{"formula": "AgNCO", "sg": "Pm, no. 6", "xc": "G0W0+BSE", "reflectance at 589 nm [%]": 13.45, "refractive index at 589 nm": 2.159}
{"formula": "hafnium tantalum tungsten nitride Hf3Ta2WN6", "sg": "P3m1, no. 156", "case": "+3% strain along the [11-20] axis, no transverse cell relaxation", "xc": "PBEsol", "reflectance at 589 nm [%]": 40.70, "refractive index at 589 nm": 2.879, "extinction coefficient at 589 nm": 2.091, "refractive index at 193 nm": 2.631, "extinction coefficient at 193 nm": 1.737}
{"formula": "HfAc2N2O2", "sg": "I4/mmm, no. 139", "xc": "mBEEF", "reflectance at 589 nm [%]": 15.70, "refractive index at 589 nm": 2.288, "extinction coefficient at 589 nm": 0.214, "refractive index at 193 nm": 2.720, "extinction coefficient at 193 nm": 0.971}
{"formula": "MgSnTe2", "sg": "P4/nmm", "xc": "r²SCAN", "reflectance at 589 nm [%]": 50.11, "refractive index at 193 nm": 1.471, "extinction coefficient at 193 nm": 2.106}
{"formula": "La5CoSn", "sg": "P4/mmm", "case": "-1.2% biaxial strain in the (001) plane", "xc": "PBEsol", "reflectance at 589 nm [%]": 62.79, "refractive index at 589 nm": 2.831, "extinction coefficient at 589 nm": 3.970, "refractive index at 193 nm": 0.805, "extinction coefficient at 193 nm": 2.125}
{"formula": "Ag6ZnGa", "sg": "P-6m2", "case": "at 9 GPa", "xc": "PBEsol", "reflectance at 589 nm [%]": 82.23, "refractive index at 589 nm": 0.891, "extinction coefficient at 589 nm": 4.060, "extinction coefficient at 193 nm": 1.553}
{"formula": "Al3Ga3N4Sb2", "sg": "P3m1, no. 156", "xc": "r²SCAN-L", "remark": "doubtful", "reflectance at 589 nm [%]": 70.83, "refractive index at 589 nm": 0.941, "extinction coefficient at 589 nm": 3.022, "extinction coefficient at 193 nm": 1.620}
{"formula": "Ga3InPSb3", "sg": "Amm2, no. 38", "case": "under biaxial strain of +3% in the (100) plane", "xc": "rSCAN", "reflectance at 589 nm [%]": 40.42, "refractive index at 589 nm": 4.009, "extinction coefficient at 589 nm": 1.352, "refractive index at 193 nm": 0.888, "extinction coefficient at 193 nm": 2.299}
{"formula": "magnesium gallium boride MgGaB4", "sg": "Immm, no. 71", "xc": "r²SCAN", "reflectance at 589 nm [%]": 62.00, "refractive index at 589 nm": 2.890, "extinction coefficient at 589 nm": 3.910, "refractive index at 193 nm": 2.754, "extinction coefficient at 193 nm": 1.845}
{"formula": "Cu2SiSe3", "sg": "Cm", "case": "Cm order with 50% unlike pairs", "xc": "optB86b-vdW", "reflectance at 589 nm [%]": 33.63, "refractive index at 589 nm": 3.271, "extinction coefficient at 589 nm": 1.213, "refractive index at 193 nm": 1.896, "extinction coefficient at 193 nm": 2.018}
{"formula": "NbRh8", "sg": "I4/mmm", "xc": "PBEsol", "reflectance at 589 nm [%]": 68.44, "refractive index at 589 nm": 3.541, "extinction coefficient at 589 nm": 4.925, "refractive index at 193 nm": 0.714, "extinction coefficient at 193 nm": 2.218}
{"formula": "Ti6Al2O", "sg": "P-3m1", "case": "at 6 GPa", "xc": "r²SCAN", "reflectance at 589 nm [%]": 53.83, "refractive index at 589 nm": 3.239, "extinction coefficient at 589 nm": 3.177, "refractive index at 193 nm": 1.448, "extinction coefficient at 193 nm": 1.848}